Crystal; Space group; Method; Result
Ti₂ZnSn; I4/mmm, tetragonal; HSE06; "density of states within about 0.2 eV of the Fermi energy 0.507 states/eV per atom; mean Fermi velocity ⟨vF⟩ 5.008 10⁵ m/s; polycrystalline shear modulus in the Voigt-Reuss-Hill approximation 72.80 GPa; Young's modulus E in the Hill approximation 181.1 GPa; C11 187.9 GPa; C12 86.35 GPa"
MgZr₃; Pmmn, orthorhombic; WC; density of states within about 0.2 eV of the Fermi energy 0.982 states/eV per atom